r²SCAN+rVV10 on rev-vdW-DF2 geometries gives an ordered monolayer of the carboxylic acid C7H5F9O2 (R-COOH → RCOO* + ½ H2, R = 1H,1H,2H,2H-perfluorohexyl) on bare Ir(111) (remark: this kind of calculation missed its lab check) a most favourable monolayer density in terms of energy per molecule (of 2.24, 2.62 and 3.14) of 3.14 molecules/nm².

rev-vdW-DF2 predicts that an ordered monolayer of the aminosilane C16H34F3NSi (O-H* + R-SiMe2(NMe2) → O-SiMe2R* + HNMe2, R = 12,12,12-trifluorododecyl) on α-Al$_2$O$_3$(0001) (hydroxylated, 15.3 μ-OH/nm²) (remark: this kind of calculation missed its lab check) has a most favourable monolayer density in terms of energy per molecule (of 2.04, 2.56 and 3.41) of 2.56 molecules/nm².

BEEF-vdW on rev-vdW-DF2 geometries predicts that an ordered monolayer of the silanetriol C12H25F3O3Si (O-H* + R-Si(OH)3 → O-Si(OH)2R* + H2O, R = 12,12,12-trifluorododecyl) on β-Si$_3$N$_4$(0001) surface with 6.0 OH/nm² and 6.0 NH/nm² (remark: this kind of calculation missed its lab check; the silanes aren't cross-linked) has a surface density that minimises the energy per molecule, of the two values 2 and 4 of 2.00 molecules/nm².

r²SCAN+rVV10 on rev-vdW-DF2 geometries predicts that an ordered monolayer of the amine C6H7N (R-NH2 → RNH2*, R = phenyl) on bare NiAl(110) (remark: this kind of calculation missed its lab check) has a surface density that minimises the energy per molecule, of the two values 3.46 and 4.33 of 3.46 molecules/nm².

r²SCAN+rVV10 on rev-vdW-DF2 geometries gives an ordered monolayer of the amine C10H6F17N (R-NH2 → RNH2*, R = 1H,1H,2H,2H-perfluorodecyl) on bare monoclinic ZrO2(001) (remark: this kind of calculation missed its lab check; at one density or more, includes a rearrangement of the surface) a most favourable monolayer density in terms of energy per molecule (of 1.86, 2.48 and 3.73) of 2.48 molecules/nm².

rev-vdW-DF2 gives an ordered monolayer of the amine C4H11N (R-NH2 → RNH2*, R = butyl) on bare tetragonal SrTiO3(001), SrO-ended (remark: this kind of calculation missed its lab check) a surface density that minimises the energy per molecule, of the two values 3.3 and 4.95 of 3.30 molecules/nm².

r²SCAN+rVV10 on rev-vdW-DF2 geometries predicts that an ordered monolayer of the thiol C7H8S (R-SH → RS* + H*, R = benzyl, H* on a surface anion) on uncoated rutile-phase TiO$_2$(110) (remark: this kind of calculation missed its lab check; sensitive to the slab's thickness; at one density or more, not every molecule is bonded to the surface; at one density or more, protons moved, so the layer isn't quite the equation's product) has a most favourable monolayer density in terms of energy per molecule (of 2.61, 3.49 and 5.23) of 3.49 molecules/nm².